We ran r2SCAN+rVV10 on a (11-28) slab of hexagonal MoWTe4 (P-6m2, no. 187) (remark: perhaps lowered by a distortion) and found that its surface energy is 0.79 J/m^2.
We ran r2SCAN on a (210) slab of cubic TaAlCaSrO6 (F-43m, no. 216) and found that its surface energy is 1.58 J/m^2.
We ran r2SCAN on a (01-15) slab of rhombohedral TaAgO3 (R-3c, no. 167) and found that its surface energy is 0.98 J/m^2.
When the (11-1) surface of Ca7Mn16SiAs16 (Cm) is calculated with r2SCAN, the surface energy is 0.59 J/m^2.
When a (100) slab of orthorhombic Sn3ZrO8 (Pmmm, no. 47) is calculated with r2SCAN, the surface energy is 1.34 J/m^2.
When the (20-1) surface of HfNb11N20 (Pm) is calculated with r2SCAN, the surface energy is 1.13 J/m^2.
We ran r2SCAN on the (131) surface of MgTa2C3 (C2/m) and found that its surface energy is 1.44 J/m^2.
When a (111) slab of cubic Pd2Pb2O7 (Fd-3m, no. 227) is calculated with r2SCAN, the surface energy is 0.76 J/m^2.